Calculated properties

GeSiO4 [C2] by PBEsol (remark: doubtful) → m_h* (harmonic average over directions) 3.443 mₑ
Ba2YNbO6 [Fm-3m], +1.5% biaxial strain in the (110) plane by r²SCAN → frequency of the lowest Γ-point optical mode (negative values denote imaginary frequencies) -79.33 cm^-1, average ε_∞ 4.422, n_avg (long-wavelength limit, mean over directions) 2.103
ZnHg₂Te₃ [Imm2] by PET-OMAD-S+D3(BJ) (machine-learned potential) → bulk elastic modulus 48 GPa
CdAlInO₄ [R3m] by SCAN (remark: doubtful: it includes the strain energy of another functional's geometry) → ΔE_f -2.16 eV/atom
Sr₂N [R3̄m] by PBEsol → a-axis length 3.790 angstrom, c-axis lattice parameter 20.67 angstrom, theoretical density 3.667 g/cm3, avg. NN distance r_NN 2.576 angstrom [experimental value: a = 3.857, c = 20.696 Å (anti-CdCl2 type, neutron powder diffraction), density = 3.547 g/cm³ (X-ray)]
Li2TaNbO6 [R-3], at 2.5 GPa by PBE → m_h* (harmonic average over directions) 1.805 mₑ
AlGaBAs₃ [Cm] by rev-vdW-DF2 → theoretical density 4.465 g/cm3, avg. NN distance r_NN 2.219 angstrom, a-axis length 19.23 angstrom, lattice constant b 3.797 angstrom, c-axis lattice parameter 7.297 angstrom, conventional unit-cell parameter β 111.9 deg
Ni₃PtPd₃Fe [P4̄m2] by EAM (force field) → modulus of rigidity (Hill average) 52.36 GPa, E_VRH 142.6 GPa, elastic modulus C11 214.2 GPa, elastic modulus C12 154.1 GPa, elastic modulus C13 153.1 GPa, elastic modulus C33 195.7 GPa
NbAlCr₂Se₆ [R3] by revPBE → magnetic moment per atom 0.40 μB/atom
TaZrSi₂ [P2₁/m] by PBEsol → mean distance d_avg of the 7 nearest atoms from the Ta site 2.679 angstrom
Mo2Co [Fm-3m], at 3 GPa by LDA (VWN) → electronic DOS in a window of about ±0.2 eV centered on the Fermi energy 1.226 states/eV per atom, average Fermi velocity 3.498 10⁵ m/s
Zn₆MnV [P4/mmm], -2.4% biaxial strain in the (001) plane, other dimensions held by PBEsol → electronic DOS in a window of about ±0.2 eV centered on the Fermi energy 0.411 states/eV per atom, spin polarisation of the electronic states near the Fermi level 4.90 %, maximum atom-resolved spin moment 2.159 μB, E_strain 15.35 meV per atom, average in-plane stress (tensile positive) -7.481 GPa